Formula & Case & Method & Smallest-magnitude principal value of the ¹⁷O hyperfine tensor [MHz] & Oxygen-17 hyperfine interaction tensor eigenvalue with the middle absolute value [MHz] & ¹⁷O A-tensor eigenvalue of largest magnitude [MHz] & A_iso^core(¹⁷O) [MHz] \\
\hline
monoclinic HfO₂ & W at the Hf position adjacent to Mg at the Hf position, charge -2, spin 1, about C1 symmetry, nucleus: O with 1 Hf at 1.99 Å, 1 W at 2.00 Å and 1 Mg at 2.03 Å, 2.0 Å from the atom with the most spin & HSE06 & 0.25 & 3.47 & -5.36 & 1.16 \\